Computed values

Crystal; Symmetry; Functional; Remark; Enthalpy of formation [eV atom⁻¹]
RuCo4NiGa2; R-3m; OFR2; doubtful: it includes the strain energy of another functional's geometry; -0.07
Y2AuZn; Fm-3m, no. 225; hybrid DFT (HSE06); doubtful: it includes the strain energy of another functional's geometry; -0.64
PdNi3S4; P-43m; hybrid DFT (HSE06); doubtful: it includes the strain energy of another functional's geometry; -0.07
WSBr2I2; P1; rev-vdW-DF2; -; -0.57